Calculated properties

r2SCAN meta-GGA gives monoclinic Sc3RuSi3 in C2/m, #12 a formation energy of -0.91 eV/atom.
r2SCAN meta-GGA predicts that orthorhombic V3NiP2 in Pmc21, #26 has a formation energy of -0.80 eV/atom.
r2SCAN meta-GGA predicts that monoclinic U2As in P21/m, #11 has a formation energy of -0.67 eV/atom.
r2SCAN meta-GGA gives hexagonal K3NdSi2O7 in P63/mcm, #193 a formation energy of -2.89 eV/atom.
r2SCAN meta-GGA predicts that tetragonal V2CrPtN in P4/mmm, #123 has a formation energy of -0.79 eV/atom.
r²SCAN+U+rVV10 gives trigonal TlNiAsBr6 in P312, #149 a formation energy of -0.59 eV/atom.
r2SCAN meta-GGA predicts that tetragonal Ca2Pt4Ge3P in P-4m2, #115 has a formation energy of -0.83 eV/atom.
r²SCAN+U+rVV10 predicts that triclinic RbKFe2Br8 in P-1, #2 has a formation energy of -1.11 eV/atom.
r²SCAN+rVV10 predicts that Cs3La3ZrSe8 in R-3m has a formation energy of -1.97 eV/atom.
r2SCAN meta-GGA gives tetragonal Y2Rh3PtGe4 in P-4m2, #115 a formation energy of -0.91 eV/atom.
r2SCAN meta-GGA predicts that cubic Y4PdAl in F-43m, #216 has a formation energy of -0.49 eV/atom.
r2SCAN meta-GGA predicts that Zr3CP in Cmcm has a formation energy of -1.18 eV/atom.
r2SCAN meta-GGA predicts that Ca2HfPt4Si3 in P-4m2 has a formation energy of -1.03 eV/atom.
r2SCAN meta-GGA predicts that monoclinic Fe2Pd8Sb in C2/m, #12 has a formation energy of -0.23 eV/atom.
r2SCAN meta-GGA predicts that Ca6Ga5 in Immm has a formation energy of -0.43 eV/atom.
r²SCAN+U gives monoclinic FeOF (iron oxyfluoride) in P21/c, #14 a formation energy of -2.10 eV/atom.
r²SCAN+rVV10 gives triclinic C6H14CuN4O12 in P-1, #2 a formation energy of -0.86 eV/atom.
r²SCAN+rVV10 gives La3HfSe6 in Pnnm a formation energy of -2.15 eV/atom.
r2SCAN meta-GGA gives monoclinic La2Ag2As3 in C2/m, #12 a formation energy of -1.02 eV/atom.
r²SCAN+U gives cubic Ac2MgCoO6 in Fm-3m, #225 a formation energy of -2.88 eV/atom.
r²SCAN+rVV10 predicts that monoclinic HfTiSe4 in C2/m, #12 has a formation energy of -1.41 eV/atom.
r²SCAN+rVV10 gives Na2AgMgBr5 in Cmc21 a formation energy of -1.42 eV/atom.
r2SCAN meta-GGA predicts that triclinic CdNp4O12 in P-1, #2 has a formation energy of -2.89 eV/atom.
r2SCAN meta-GGA gives triclinic Cu3Mo2O8(OH)2 in P-1, #2 a formation energy of -1.44 eV/atom.